DFT results

[LAK on r2SCAN geometries] amorphous In-Zn-O with In:Zn = 1:3, O atom (bonded to 1 In and 3 Zn; 3.72 Å from the defect) at interstitial H (charge -1; as H on metal; nearest metals Zn at 1.7 Å, In at 1.9 Å, Zn at 2.6 Å, Zn at 2.8 Å and Zn at 3.2 Å) (remark: such values missed their lab check; a learned potential made the glass; usually not the lowest form at this charge): ¹⁷O C_Q = -2.42 MHz
[HSE] yttrium aluminum garnet (YAG), Ge(Al) defect, Wyckoff position 24d, 4 O neighbors, mean distance 1.77 Å, chemical potentials referenced to the elemental phases (Δμ_i = 0) (remark: not checked against measurements): ΔH_f (E_F = E_VBM + E_g/2) = 3.50 eV, ground-state defect charge for E_F − E_V = E_g/2 = 1 e, defect formation energy at the valence band maximum (q = +1) = 0.36 eV, defect formation energy at the valence band maximum (q = -1) = 11.13 eV
[ωB97M-V//PBE0-D3(BJ)] gaseous MoCl3: ground-state multiplicity = 4
[PBEsol on HSE06 geometries] InGaZnO4 (IGZO) (space group #10), (Al(Zn)–V(In)) defect complex, Ga and Zn ordered in rows, charge -1, spin 1/2, on the In site with 6 O at a mean 2.19 Å, about Cs symmetry, nucleus: Ga with 5 O at 1.87 to 2.17 Å, 3.7 Å from the atom with the most spin, mean of 2 alike: ⁶⁹Ga quadrupole coupling constant = 7.80 MHz, Voronoi atomic spin population ρ = 0.000 electrons
[optB88-vdW//rev-vdW-DF2] C2H4* on Si-terminated CoSi2(111) (remark: the same calculation in rev-vdW-DF2 missed its lab check): adsorbate binding energy (negative = attractive) = -0.63 eV, E_f (vs. CH4(g), H2(g)) = 1.69 eV
[PBEsol + Landauer transport] antiphase boundary on (0 0 1) with displacement vector 1/2[1 0 0] in fluorite NiSi2 (remark: the same calculation in r2SCAN missed its lab check on pure metals' clean boundaries): ASR (area-specific resistance) = 0.610 fΩ m², average reflection probability R = 24.9 %, specific Landauer conductance (per unit area) = 0.4082 ×10¹⁵ S/m²
[LAK on r2SCAN geometries] In-Ga-Zn oxide (amorphous, 2:2:1 metal atomic ratio), O atom (bonded to 3 Ga at 1.84 to 1.96 Å), quenched sample no. 1, free of defects (remark: such values missed their lab check; a learned potential made the glass): ¹⁷O C_Q = 4.75 MHz
[r2SCAN+rVV10] bare TiN(100), F atom (bonded to C; one of 6 alike) of intact adsorbed hexafluoroacetylacetone (enol), coverage 0.86 per nm² (remark: at best metastable, as a reacted form is lower): d(F–C) = 1.37 Å, vertical position with respect to the top non-H surface atom prior to adsorption = 2.7 Å
[optB88-vdW//rev-vdW-DF2] reaction HfCl4* + Si* → HfCl3* + SiCl* on Si-terminated HfSi(210) (axes b < c < a) (remark: this method puts whole depositions too far uphill): reaction energy with each species adsorbed separately = 0.49 eV
[optB88-vdW//r2SCAN+rVV10] bare Mo(110) slab, reaction C5H9O* → C4H9* + CO* at a full inhibitor layer of pivalic acid (bound by tBuCOOH → C5H9O* + O* + ½ H2; 2.6 per nm²), slab cell with a surface area of 1.54 nm² (remark: r2SCAN+rVV10 missed its lab check on layers' densities and losses; the products may lie far above their lowest places): reaction energy excluding product desorption = 1.71 eV
[LAK on r2SCAN geometries] Te-substituted InAs (F-43m, 3.7% Te occupancy on the As site, 6.6×10²⁰ cm⁻³), periodically repeated neutral impurity, at the pure host's r2SCAN+rVV10 lattice constants, SOC not included (remark: not checked against measurements): number of free electrons per dopant atom = 1
[rev-vdW-DF2] c-[CH(O)CHCHCHCH]* → CHCHCHCHCHO* on Cu(111): breaking C–C bond length in the transition state = 2.15 Å, magnitude of the TS imaginary frequency with the slab atoms held fixed = 305 cm^-1, net charge on the adsorbate at the saddle point (Bader partitioning) = -0.72 e, ΔE_ZPE‡ for the forward reaction = -0.07 eV